The (100) surface of CaPd2SiP (I4mm) (4.1 Å film) was studied in HSE06, where its theoretical energy band gap equals 0.00 eV. Y2Sc3GaN6(100) (C2/m, monoclinic) (13.7-Å-thick slab) was studied in r2SCAN, where its theoretical energy band gap equals 0.80 eV. Within HSE03, the (010) surface of Ir7Rh3 (C2/m) (5.7 Å film) is found to have a theoretical energy band gap of 0.00 eV. Within OFR2, Ba2IrZn6 (P-3m1) is found to have a theoretical energy band gap of 0.00 eV. Within HSE06, a thin (100)-oriented layer of ZrRh2 (~11 Å thick, outermost Rh replaced by Ru) is found to have a theoretical energy band gap of 0.00 eV. Within r2SCAN+D3(BJ), an ultrathin sheet of NbWSSe3 (Pmn2_1, orthorhombic) (3 layers thick) is found to have a theoretical energy band gap of 0.00 eV. Within HSE06, VNiGa(11-20) (P-6m2, hexagonal) (8.1-Å-thick slab) is found to have a theoretical energy band gap of 0.00 eV. K2HgGeSe4 (I-42m) was studied in vdW-DF3-opt1, where its theoretical energy band gap equals 1.48 eV.